HSE06 run on Pt₂B (P6₃/mmc, no. 194), Cd_Pt defect, 1 in 16 (remark: doubtful: it includes the strain energy of another functional's geometry) finished: energy of substitution = -0.04 eV
mTASK run on K₂YBiS₄ (P2/m, no. 10), neutral V_Y defect, 32-atom cell finished: calculated largest gap near EF = 3.306 eV, calculated gap between the highest occupied and lowest unoccupied levels = 0.000 eV
r2SCAN run on Sc₃Cu₄Si₄ (C2/m, no. 12), neutral V_Cu defect, 33-atom cell finished: mean outward relaxation of the nearest neighbours around the defect = -0.048 Å, maximum displacement of a host atom from its unrelaxed position = 0.112 Å
r2SCAN run on FeCo₃B₄ (Pm, no. 6), Ga_Co defect (site 1 of 3), 1 in 12 finished: near-Fermi-level density of states (DOS, window half-width ≈ 0.4 eV) = 0.386 states/eV per atom, spin polarization around the Fermi energy = -11.62 %, total magnetic moment per cell = 3.304 μ_B, largest atomic spin magnetic moment = 1.630 μ_B
vdW-DF3-opt1 run on A15 niobium stannide, Na_Sn defect, 25% Na finished: near-Fermi-level density of states (DOS, window half-width ≈ 0.4 eV) = 1.215 states/eV per atom
HISS run on HfVO4 (P21/c), (010) surface, 7.7 Å film finished: magnetization M = 0.17 μB/atom
HSE06 run on CeCoGe₃, thin (100)-oriented layer, about 11 Å thick finished: near-Fermi-level density of states (DOS, window half-width ≈ 0.2 eV) = 0.460 states/eV per atom
r2SCAN+SOC run on CdHg2ZnTe4 (P-42m), B substituting for Zn, 1 in 4 (remark: doubtful: it includes the strain energy of another functional's geometry) finished: energy of substitution = 3.15 eV
MACE-MPA-0 (machine-learned potential) run on Y₅HfN₆ (C2/m, no. 12), neutral V_Y defect (site 3 of 3), 36-atom cell, from the pure elements finished: formation energy E_f = 5.01 eV
r2SCAN run on CoRh₄ (I4/m, no. 87) finished: cell length a = 5.932 Å, unit-cell edge length c = 3.789 Å, D_calc = 11.72 g/cc, ⟨dNN⟩ = 2.630 Å, mean nearest-neighbour (NN) distance of cobalt for a coordination number of 12 = 2.655 Å
HSE06 run on CoGeTe(001) (Pbca, no. 61), 11.0 Å film finished: electron affinity (EA) = 4.46 eV
GAM run on Mo₂SiGe₃ (Cm, no. 8), neutral V_Ge defect (next to 5 Ge and 5 Mo), 36-atom cell finished: near-Fermi-level density of states (DOS, window half-width ≈ 0.4 eV) = 0.378 states/eV per atom
HSE06 run on V₈W (I4/mmm, no. 139) finished: near-Fermi-level density of states (DOS, window half-width ≈ 0.2 eV) = 1.125 states/eV per atom
LDA run on Mo₃Co (Pm-3n, no. 223) finished: near-Fermi-level density of states (DOS, window half-width ≈ 0.4 eV) = 1.254 states/eV per atom, spin polarization around the Fermi energy = -9.79 %, largest atomic spin magnetic moment = 0.729 μ_B
HSE06 run on niobium monoxide (NbO) (Pm-3m, no. 221), Ba_Nb defect, 1 in 12 finished: near-Fermi-level density of states (DOS, window half-width ≈ 0.4 eV) = 0.223 states/eV per atom
r2SCAN run on keatite (SiO2) (P43212) finished: enthalpy of formation = -3.01 eV per atom; vs experiment: SiO2 (phase not stated): formation enthalpy -910.9 kJ/mol, or -3.147 eV/atom (298.15 K, solid)